Simulation summary

When O vacancy with added H near the amorphous SiO$_2$/amorphous InGaZnO$_4$ interface (model 2) (within non-crystalline SiO$_2$, 0.5 Å from interface no. 2) is calculated with HSE06 (remark: one site in one model; not checked against measurements), the energy released on binding a free H atom, with the defect in charge state +1 both before and after is 4.00 eV.
We ran HSE06 on an O vacancy with added H near the interface of amorphous Al2O3 on amorphous InGaZnO4 (0.4 Å into the amorphous Al2O3 from interface 2) (remark: one site in one model; includes a wider rearrangement of the stack; not checked against measurements) and found that its energy released on binding a free H atom, with the defect in charge state +1 both before and after is 3.65 eV.
When V_O with added H near the a-Al$_2$O$_3$/a-InGa$_3$Zn$_2$O$_8$ interface (within non-crystalline Al$_2$O$_3$, 5.2 Å from interface no. 1) is calculated with HISS (remark: one site in one model; not checked against measurements), the energy released on binding a free H atom, with the defect in charge state +1 both before and after is 4.04 eV.
We ran HSE06 on defect complex of N_O and H near the interface of amorphous Al$_2$O$_3$ on amorphous InGaZn$_4$O$_7$ (within non-crystalline InGaZn$_4$O$_7$, 6.4 Å from interface no. 1) (remark: one site in one model; includes a wider rearrangement of the stack; not checked against measurements) and found that its energy released on binding a free H atom, with the defect in charge state +2 both before and after is 3.79 eV, its energy released on binding a free H atom, with the defect in charge state +1 both before and after is 3.28 eV, its energy released on binding a free H atom, with the defect in charge state 0 both before and after is 4.73 eV, its E$_b$(H) at E$_F$ = E$_V$ of a-InGaZn$_4$O$_7$ (vs. free H atom, E$_b$ > 0 means bound) is 4.84 eV and its H binding energy with E$_F$ at the conduction band edge of a-InGaZn$_4$O$_7$ (free-atom reference, positive = bound) is 3.18 eV.